DFT results

Q: What does GGA-PBEsol give for polar orthorhombic Hf0.5Zr0.5O2 (space group Pca2_1) with 6.25% of the cations replaced by Al and 3.12% of the anions replaced by H (stress-free, one quasi-random Hf15Zr15Al2O62H2 cell, single domain, axis 1 the long one and 3 along the polarization as counted from fluorite) (remark: not checked against measurements)?
A: The elastic stiffness constant C11 is 344 GPa, the elastic stiffness constant C22 is 374 GPa, the elastic stiffness constant C33 is 372 GPa, the elastic stiffness constant C23 is 129 GPa, the elastic stiffness constant C13 is 110 GPa and the elastic stiffness constant C12 is 137 GPa.